First-principles data

compound; space group; case; theory; remark; maximum zone-center phonon frequency (no LO-TO splitting) [1/cm]
fluorite-type platinum dialuminide; Fm-3m; +2% equibiaxial strain in (001); MEAM (force field); without LO-TO splitting; 395
InGa2As2Sb; Imm2; -; GGA-PBEsol; without LO-TO splitting; 255
ordered Mn3Ga0.5Al0.5; Cmmm; -; PET-OMat-S (machine-learned potential); without LO-TO splitting; 363
NaLuS2; R-3m; +2.4% shear strain between [1-100] and [11-20]; PET-OMat-S (machine-learned potential); without LO-TO splitting; 278
ordered Sc0.5Ga0.5N; R3m; -; MACE-MPA-0 (machine-learned potential); without LO-TO splitting; 561
HfZr2S6; P-3m1; -; MACE-MPA-0 (machine-learned potential); without LO-TO splitting; 328
ordered HgS0.5Se0.5; P3m1; -2% equibiaxial strain in (0001); GGA-PBE; without LO-TO splitting; 233
Lu4PN3; Pm-3m; -; PET-MAD-S 1.6 (machine-learned potential); without LO-TO splitting; 458